Calculated properties

According to DFT-LDA, InSnSb in P6_3mc has a density of electronic states g(E) within roughly 0.2 eV on either side of the Fermi level of 0.413 states/eV per atom.